Calculated properties

| Formula | Space group | System | Method | Result | lab value |
|---|---|---|---|---|---|
| Li5Cu2Ge2 | P-3m1 | - | r2SCAN+rVV10 | density ρ 4.17 g/cm^3; energy above the convex hull of competing phases 1 meV atom⁻¹; cohesive energy per atom 3.03 eV per atom; N(EF) 0.14 per eV per atom | - |
| Ag8Mg16Ga7SbTe32 | I-42m | without spin polarization | HSEsol | density ρ 4.86 g/cm^3 | - |
| Y3Ni3Si | C2/m | - | r²SCAN | density ρ 5.85 g/cm^3; energy above the convex hull of competing phases 23 meV atom⁻¹; cohesive energy per atom 4.97 eV per atom; N(EF) 0.75 per eV per atom | - |
| La2NiTiO6 | P21/c | - | r2SCAN+U+rVV10 | density ρ 6.61 g/cm^3; energy above the convex hull of competing phases -47 meV atom⁻¹ | - |
| GaIr3O8 | Immm | - | r²SCAN | density ρ 10.24 g/cm^3; energy above the convex hull of competing phases -14 meV atom⁻¹; cohesive energy per atom 5.08 eV per atom; N(EF) 0.35 per eV per atom | - |
| Zr3Fe4Ge4 | Immm | - | r²SCAN | density ρ 7.58 g/cm^3; energy above the convex hull of competing phases 36 meV atom⁻¹; cohesive energy per atom 5.14 eV per atom; N(EF) 0.49 per eV per atom | - |
| Ba6Pd | Pnma | - | r²SCAN | density ρ 3.70 g/cm^3; energy above the convex hull of competing phases -8 meV atom⁻¹; cohesive energy per atom 2.55 eV per atom; N(EF) 0.85 per eV per atom | - |
| V2O3 | Ibca | - | r2SCAN+U | density ρ 4.78 g/cm^3; energy above the convex hull of competing phases -45 meV atom⁻¹ | V2O3 (karelianite, R-3c): density 5.021 g/cm³ |
| SrAgGe2 | Pnma | - | r²SCAN | density ρ 6.11 g/cm^3; energy above the convex hull of competing phases 21 meV atom⁻¹; cohesive energy per atom 3.53 eV per atom; N(EF) 0.26 per eV per atom | - |
| Cs8Cd8In7TiF48 | P-1 | - | r²SCAN | density ρ 4.80 g/cm^3; energy above the convex hull of competing phases 17 meV atom⁻¹; cohesive energy per atom 3.92 eV per atom | - |
| SrGa2Sb2O7 | R32 | - | r2SCAN+rVV10 | density ρ 4.85 g/cm^3; energy above the convex hull of competing phases 53 meV atom⁻¹; cohesive energy per atom 4.84 eV per atom | - |
| Y7Zr8NbN16 | P-1 | - | r²SCAN | density ρ 6.70 g/cm^3; energy above the convex hull of competing phases 22 meV atom⁻¹; cohesive energy per atom 6.83 eV per atom; N(EF) 0.23 per eV per atom | - |
| Ba3Al3N5 | P-1 | - | r²SCAN | density ρ 5.24 g/cm^3; energy above the convex hull of competing phases 42 meV atom⁻¹; cohesive energy per atom 4.89 eV per atom | - |
| SrMg9Cu3 | C2/m | - | r²SCAN | density ρ 3.07 g/cm^3; energy above the convex hull of competing phases 58 meV atom⁻¹; cohesive energy per atom 2.26 eV per atom; N(EF) 0.45 per eV per atom | - |
| Ba3Ag4Sn4 | Immm | - | r²SCAN | density ρ 6.89 g/cm^3; energy above the convex hull of competing phases 84 meV atom⁻¹; cohesive energy per atom 3.22 eV per atom; N(EF) 0.74 per eV per atom | - |
| popovite (Cu5O2(AsO4)2) | - | - | r2SCAN+U | density ρ 5.30 g/cm^3; energy above the convex hull of competing phases 8 meV atom⁻¹ | - |
| MnRu14Rh | P4/mmm | - | r²SCAN | density ρ 12.06 g/cm^3; cohesive energy per atom 5.95 eV per atom | - |
| BaCdS2 | Pnma | - | r²SCAN | density ρ 4.77 g/cm^3; energy above the convex hull of competing phases 17 meV atom⁻¹; cohesive energy per atom 3.87 eV per atom | - |
| LiMnI3 | C2/m | - | r2SCAN+U+rVV10 | density ρ 4.13 g/cm^3; energy above the convex hull of competing phases 57 meV atom⁻¹ | - |
| BaSrLuBiO6 | Pc | - | r²SCAN | density ρ 7.79 g/cm^3; energy above the convex hull of competing phases 12 meV atom⁻¹; cohesive energy per atom 5.41 eV per atom | - |
| La3Ge2Si2 | Immm | - | r²SCAN | density ρ 5.93 g/cm^3; energy above the convex hull of competing phases 27 meV atom⁻¹; cohesive energy per atom 4.96 eV per atom; N(EF) 0.56 per eV per atom | - |
| Cd4Te2SeS | I-42m | - | r2SCAN+rVV10 | density ρ 5.56 g/cm^3; energy above the convex hull of competing phases 26 meV atom⁻¹; cohesive energy per atom 2.62 eV per atom | - |
| Ni3Pt2Sn4 | P3m1 | - | r²SCAN | density ρ 11.02 g/cm^3; energy above the convex hull of competing phases 39 meV atom⁻¹; cohesive energy per atom 4.61 eV per atom; N(EF) 0.43 per eV per atom | - |
| Hf3Co2In3 | Cmcm | - | r²SCAN | density ρ 10.66 g/cm^3; energy above the convex hull of competing phases 253 meV atom⁻¹; cohesive energy per atom 4.56 eV per atom; N(EF) 0.70 per eV per atom | - |